| Formula | Case | Theory | Remark | Segregation energy at the most favorable segregation site, referenced to the lowest-energy bulk Ir site (negative means segregation is favorable) [eV] |
|---|---|---|---|---|
| Ta at the Σ11 (113)[1-10] symmetric tilt grain boundary in fcc Ir | 1.17 solute atoms per nm² | RPBE | the same calculation in r2SCAN missed its lab check | -0.08 |